Simulation summary

1. Gd<sub>3</sub>InSi (130) surface (Cmmm): DFT (r2SCAN) surface energy 1.08 J/m2
2. magnetoplumbite-type CaAl<sub>12</sub>O<sub>19</sub>: DFT (r2SCAN) formation energy -3.31 eV/atom [measured: formation enthalpy = -10813 kJ/mol (298 K)]
3. Ga<sub>2</sub>AlAsTe<sub>3</sub> (Cm): r2SCAN+rVV10 density 5.20 g/cm³, energy above competing phases 24 meV/atom, cohesive energy 3.32 eV/atom
4. Hf<sub>2</sub>GeN (20-21) surface (P6<sub>3</sub>/mmc): DFT-PBEsol surface energy 1.78 J/m2